{"formula": "Mg5Zr3", "sg": "I4/mmm", "xc": "PBEsol", "calculated band gap [eV]": 0.0}